First-principles data

Within DFT-LDA, V_Ge× (site 1 of 2) in GeSiC₃ [No. 8] (calculated in a cell of 50 atoms) is found to have a density of electronic states g(E) within roughly 0.4 eV on either side of the Fermi level of 0.124 states/eV per atom. The (11-20) surface of NiAgCu2 [R3m] (7.9 Å film) was studied in MACE-MPA-0 (machine-learned potential), where its specific surface energy equals 1.18 J m⁻². Within DFT-LDA, KAgF₃ [No. 221] is found to have an enthalpy of formation of -1.98 eV atom⁻¹. Within PET-MAD-S 1.6 (machine-learned potential), Zn substituting for Al (next to 9 Al and 3 Pt) in PtCu3Al3 [R3m] (1 in 12) is found to have a substitution energy E_sub of 0.43 eV. Within optB88-vdW, TiCu₂Ni₃ [No. 44] is found to have a V/N of 12.1 Å³/atom. Within rVV10, a sheet of SnGeO3 [R-3] (1 layer) is found to have an electron affinity χ of 2.34 eV. Cl_Se (site 1 of 3) in Ga₈Se₃S₅ [No. 1] (substituted fraction x = 1/6) was studied in PBEsol+D3(BJ) (remark: doubtful: the moment doesn't fit the electron count, so bands are partly filled on this k-mesh), where its net spin magnetic moment per cell equals 0.778 μ_B and its largest on-site spin moment equals 0.085 μ_B. Within HSE, Sb_Te (next to 2 Nb and 1 V) in a sheet of Nb₃VTe₈ (4.17% Sb doping) (remark: not the ground state; doubtful: the cells may differ in a second way, such as a distortion that only some of them made, so their differences needn't come from the stated change) is found to have a net spin magnetic moment per cell of 7.029 μ_B and a largest on-site spin moment of 2.409 μ_B. Within GGA-PBEsol, Mn₄RhCo₃ [No. 139] is found to have a frequency of the lowest Γ-point optical mode (negative values denote imaginary frequencies) of 176.7 cm^-1. Experimentally, ZrS2 (phase not stated) has a band gap of 1.68 eV (single crystal, 298 K, indirect, E perpendicular to c, optical transmission). Within GGA-PBEsol, ZrS₂ [No. 11] is found to have a calculated band-gap energy of 0.77 eV. Within GGA-PBEsol, the (0001) facet of CrPd₃Cu₃ [No. 176] (thickness t = 4.4 Å) (remark: not the ground state) is found to have an average nearest-neighbor distance of 2.542 Å, an extent of the slab's atomic coordinates along the surface normal of 2.188 Å and a min. internuclear distance of 2.541 Å. Within DFT-LDA, Fe₂Ir₄Pt₃ [No. 12] (remark: not the ground state) is found to have a density of electronic states g(E) within roughly 0.4 eV on either side of the Fermi level of 1.188 states/eV per atom, a spin polarization around the Fermi energy of 2.80 % and a largest on-site spin moment of 2.384 μ_B. Within r²SCAN, Sc₂BiSe [No. 166] is found to have a calculated band-gap energy of 0.00 eV. Cd_Ga in ZrAuGa₂ [No. 123] (substituted fraction x = 1/16) was studied in r²SCAN, where its a equals 4.200 Å, its lattice parameter c equals 3.998 Å, its average distance from the impurity site to the 12 nearest atoms equals 2.950 Å and its atomic volume change ΔΩ/Ω_0 equals 0.981 %. Within AM05, Sr2Zn3Al4Si [P-4m2] is found to have a density of electronic states g(E) within roughly 0.4 eV on either side of the Fermi level of 0.320 states/eV per atom. The (100) facet of VW₃N₄ [No. 44] (thickness t = 4.2 Å) was studied in HSE, where its work function Φ equals 4.17 eV.